{"compound": "zincite (ZnO)", "system": "Al–Cu defect pair (Al_Zn–Cu_Zn), charge +1, spin 1/2, about Cs symmetry, nucleus: Zn with 4 O at 1.96 to 1.97 Å, 3.28 Å from the atom with the most spin, mean of 2 alike", "method": "r²SCAN on HSE06 geometries", "⁶⁷Zn quadrupolar coupling constant CQ [MHz]": 2.43, "net spin within the atom's Voronoi cell [electrons]": 0.000}